Simulation summary

Formula & Space group & Case & Functional & Density of states within about 0.2 eV of the Fermi energy [states/eV per atom] & Total energy per atom referenced to zero strain [meV/atom] & Average of the two in-plane principal stresses (tension taken as positive) [GPa] \\
\hline
Nb$_{3}$W$_{2}$Mo$_{2}$ & No. 42 & +0.75% equibiaxial strain in (001) & DFT (r2SCAN) & 0.653 & 1.590 & 2.250 \\